DFT results

We ran RPBE//r2SCAN+rVV10 on the reaction O-SiPh(OMe)2* + H2O + H2O → O-SiPh(OH)(OMe)* + MeOH + H2O (co-reactant's ligand exchange; following O-H* + SiPh(OMe)3 → O-SiPh(OMe)2* + MeOH; the grafted Si is bonded to one O of the surface) on α-cristobalite SiO<sub>2</sub>(101) with 4.9 single Si-OH groups per nm² (1.63 nm² cell) (remark: not checked against measurements) and found that its E<sub>ads</sub> of both co-adsorbed molecules before reaction (negative if bound) is -0.62 eV, its energy change on going from the separated reactants to the separated products is -0.19 eV, its best-site reaction energy including product desorption, from separated reactants to separated products (best of the sites found) is -0.16 eV, its reaction energy from separated reactants to adsorbed products, before desorption is -0.15 eV and its E(both gaseous products desorbed) − E(both adsorbed) is -0.04 eV. When the etch step (*Si)3Si(CH3) + H2O(g) + H2O(g) → (*Si)3Si(OH) + CH4(g) + H2O(g) (H2O replacing CH3, with a second H2O as the proton's relay) on Si(111), with one CH3 on each top Si atom (1.15 nm² cell) is calculated with HSE06-D3(BJ)//r2SCAN+rVV10 (remark: not checked against measurements), the ΔE<sub>ads</sub> of the co-adsorbed reactant pair (negative if favorable) is -0.45 eV, the ΣE(isolated products) − ΣE(isolated reactants) is -0.80 eV, the reaction energy from separated reactants to adsorbed products is -1.19 eV and the E(both gaseous products desorbed) − E(both adsorbed) is 0.38 eV.